At the DFT-LDA level, the (111) surface of WReAl2Ge2 (P4mm) shows a surface energy σ of 2.38 J m⁻².
According to r²SCAN, intermetallic CrGa₄(111) (Im-3m) (spin-unpolarized) has a surface energy σ of 1.66 J m⁻².
According to r²SCAN, the (102) face of barium strontium palladium silicide (BaSrPd₄Si₄) (P4/mmm) has a surface energy σ of 0.88 J m⁻².
At the r²SCAN level, the (110) face of silver iron fluoride (AgFe₂F₇) (P-1) shows a surface energy σ of 0.45 J m⁻².